ZnTe (zinc telluride), +1.5% [110] uniaxial strain | DFT (PBE) (remark: doubtful) | mean electronic dielectric constant ε_∞ 9.179; vs experimental value: unstrained ZnTe (F-43m): electronic permittivity = 7.4